Calculated properties

* AuIr₂Y₃ (P4/mmm): r²SCAN Y 4d orbital occupancy per atom 2.1, centroid of the occupied Y 4d PDOS (EF = 0) -2.85 eV, Ir 5d orbital occupancy per atom 8.1, centroid of the occupied Ir 5d PDOS (EF = 0) -2.63 eV, Au 5d orbital occupancy per atom 9.6, centroid of the occupied Au 5d PDOS (EF = 0) -5.06 eV
* Ca2MgGaN (P4/mmm): r²SCAN Im ε_inter at ħω = 0.5 eV 24, Im ε_inter at ħω = 0.75 eV 18, Im ε_inter at ħω = 1 eV 20, Im ε_inter at ħω = 1.25 eV 15, Im ε_inter at ħω = 1.5 eV 5.8, Im ε_inter at ħω = 2 eV 3.4
* ScIrSn (P63/mmc): r²SCAN plasma frequency 5.30 eV, Fermi velocity vF (rms) 7.26 ×10⁵ m/s, resistivity–mean free path product (ρλ) 13.1 ×10⁻¹⁶ Ω m², minimum plasma frequency 4.73 eV, largest principal value of ωp 6.27 eV, ρλ product along the best axis 8.84 ×10⁻¹⁶ Ω m²
* C10H18CaCl2F2N2O4 (P21): HSE calculated band gap Eg 6.25 eV
* In₈Sr₃ (Immm): r²SCAN N(EF) 0.37 per eV per atom
* AlIrV₆ (Pm-3): r²SCAN Re εr at 633 nm wavelength -4.3, ε″(633 nm) 30
* Ba₂Hf₃Se₈ (C2/m): r²SCAN+rVV10 44 component of the elastic stiffness tensor in Voigt notation 22.2 GPa, 55 component of the elastic stiffness tensor in Voigt notation 24.4 GPa, 66 component of the elastic stiffness tensor in Voigt notation 3.1 GPa, 15 component of the elastic stiffness tensor in Voigt notation 0.0 GPa, 25 component of the elastic stiffness tensor in Voigt notation 4.0 GPa, 35 component of the elastic stiffness tensor in Voigt notation 2.4 GPa
* Cd₂Cl₇Fr₃ (I4/mmm): r²SCAN+rVV10 NN Cd–Cl separation 2.58 angstrom, NN Fr–Cl separation 3.53 angstrom